Si, arsenic–nitrogen defect pair (As<sub>Si</sub>–N<sub>i</sub>), charge +1, spin 1/2, about C1 symmetry, nucleus: Si with 4 Si at 2.33 to 2.36 Å, 3.72 Å from the atom with the most spin, the higher in isotropic coupling's size of 2 such
functional: r2SCAN on HSE06 geometries
remark: this charge is never the stable one
spin-up minus spin-down electron count in the atom's Voronoi cell: 0.031 electrons

3C-SiC in F-43m, nitrogen–vacancy defect pair (N<sub>C</sub>–V<sub>C</sub>), 3C polytype, charge 0, spin 1/2, about Cs symmetry, nucleus: Si with 4 C at 1.88 to 1.89 Å, 3.06 Å from the atom with the most spin, mean of 2 alike
functional: DD-PBE0 on HSE06 geometries
spin-up minus spin-down electron count in the atom's Voronoi cell: 0.014 electrons

beta-Si<sub>3</sub>N<sub>4</sub> in P6<sub>3</sub>/m, carbon–vacancy defect pair (C<sub>Si</sub>–V<sub>N</sub>), charge 0, spin 1/2, on the N site with 3 Si at a mean 1.73 Å, about Cs symmetry, nucleus: Si with 4 N at 1.72 to 1.78 Å, 2.83 Å from the atom with the most spin, mean of 2 alike
functional: PBEsol on HSE06 geometries
spin-up minus spin-down electron count in the atom's Voronoi cell: 0.014 electrons

HfSiO<sub>4</sub> in I4<sub>1</sub>/amd, aluminum-on-silicon substitution, charge +1, spin 1, about C2 symmetry, nucleus: Hf with 8 O at 2.05 to 2.29 Å, 2.19 Å from the atom with the most spin, mean of 2 alike
functional: DD-PBE0 on HSE06 geometries
remark: a lower, rearranged state exists
spin-up minus spin-down electron count in the atom's Voronoi cell: -0.010 electrons

GaN, vacancy–fluorine defect pair (V<sub>Ga</sub>–F<sub>i</sub>), charge -1, spin 1/2, about C1 symmetry, nucleus: F with 1 N at 1.44 Å, part of the defect, 2.51 Å from the atom with the most spin
functional: HSE
spin-up minus spin-down electron count in the atom's Voronoi cell: 0.022 electrons
atomic s spin population ρ<sub>s</sub> (PAW sphere): 0.001 electrons
p-projected spin magnetization within the atom's PAW sphere: 0.016 electrons

quartz (SiO<sub>2</sub>) in P3<sub>2</sub>21, phosphorus-on-silicon substitution, charge 0, spin 1/2, about C2 symmetry, nucleus: Si with 4 O at 1.60 to 1.63 Å, 3.06 Å from the atom with the most spin, mean of 2 alike
functional: HSE
remark: this charge is never the stable one
spin-up minus spin-down electron count in the atom's Voronoi cell: 0.001 electrons
N<sub>d</sub>↑ − N<sub>d</sub>↓ in the atom's PAW sphere: 0.001 electrons

monoclinic HfO<sub>2</sub>, carbon-on-oxygen substitution, charge +3, spin 1/2, on the O site with 3 Hf at a mean 2.08 Å, about C1 symmetry, nucleus: Hf with 6 O at 2.02 to 2.28 Å and 1 C at 2.45 Å, 2.45 Å from the atom with the most spin
functional: PBEsol on HSE06 geometries
spin-up minus spin-down electron count in the atom's Voronoi cell: 0.056 electrons

rutile TiO<sub>2</sub>, copper-on-titanium substitution, charge 0, spin 3/2, about C1 symmetry, nucleus: Cu with 6 O at 1.96 to 1.99 Å, part of the defect and with the most spin
functional: DD-PBE0 on HSE06 geometries
remark: a lower, rearranged state exists
spin-up minus spin-down electron count in the atom's Voronoi cell: 1.025 electrons

zincblende SiGe in F-43m, iron at an interstitial site, an ordered alloy, charge +1, spin 3/2, about C3v symmetry, nucleus: Si with 4 Ge at 2.40 Å, 4.65 Å from the atom with the most spin, mean of 3 alike
functional: HSE
spin-up minus spin-down electron count in the atom's Voronoi cell: 0.006 electrons
atomic s spin population ρ<sub>s</sub> (PAW sphere): 0.001 electrons
p-projected spin magnetization within the atom's PAW sphere: 0.003 electrons

Si2N2O in Cmc21, interstitial H, charge 0, spin 1/2, about Cs symmetry, nucleus: Si with 1 O at 1.62 Å and 3 N at 1.72 to 1.73 Å, 2.87 Å from the atom with the most spin, mean of 2 alike
functional: HSE
remark: this charge is never the stable one
spin-up minus spin-down electron count in the atom's Voronoi cell: -0.001 electrons
p-projected spin magnetization within the atom's PAW sphere: -0.001 electrons

InP, interstitial indium, charge +2, spin 1/2, about Td symmetry, nucleus: In with 4 P at 2.54 to 2.64 Å, 5.26 Å from the atom with the most spin, mean of 4 alike
functional: PBEsol on HSE06 geometries
spin-up minus spin-down electron count in the atom's Voronoi cell: 0.052 electrons

zircon-type ZrSiO<sub>4</sub>, oxygen monovacancy, charge -1, spin 1/2, about Cs symmetry, nucleus: O with 1 Si at 1.61 Å and 2 Zr at 2.21 to 2.26 Å, 2.26 Å from the atom with the most spin
functional: r2SCAN on HSE06 geometries
spin-up minus spin-down electron count in the atom's Voronoi cell: 0.019 electrons